When O_i near the a-HfO$_2$/1L-MoS$_2$ interface (0.1 Å into the monolayer MoS2 from interface 1, bonded to 1 S at charge 0, bonded to 1 H + 1 Hf at charge -2) is calculated with TASK (remark: one site in one model; shallow levels aren't counted; the defect moves or rebonds away from this site), the energetically favoured charge state with the Fermi level at the valence-band maximum of single-layer MoS$_2$ is 0.00 e and the energetically most favourable defect charge with the Fermi level at the CB edge of a single MoS$_2$ layer is -2 e.

We ran HSE06+D3(BJ) on a near-interface V_S–H defect in an a-SiO$_2$/ML MoS$_2$ stack (1.5 Å into the monolayer MoS2 from interface 1) (remark: one site in one model; shallow levels aren't counted) and found that its energetically favoured charge state with the Fermi level at the valence-band maximum of single-layer MoS$_2$ is 1 e and its energetically most favourable defect charge with the Fermi level at the CB edge of a single MoS$_2$ layer is -1 e.

When an O vacancy near the interface of a-Al$_2$O$_3$ on ML MoS$_2$ (3.8 Å into the amorphous Al2O3 from interface 2, at a site bonded to 3 Al) is calculated with r²SCAN+rVV10 (remark: one site in one model; shallow levels aren't counted; a nearby site is lower; a lower state of another sort isn't counted; a lower structure may be missing), the energetically favoured charge state with the Fermi level at the valence-band maximum of single-layer MoS$_2$ is 2 e and the energetically most favourable defect charge with the Fermi level at the CB edge of a single MoS$_2$ layer is 1 e.